First-principles data

Ca₄Sn₂S₃O₅ (Pm, No. 6)
functional: GAM
remark: doubtful: it includes the strain energy of another functional's geometry
formation energy per atom: -1.7 eV per atom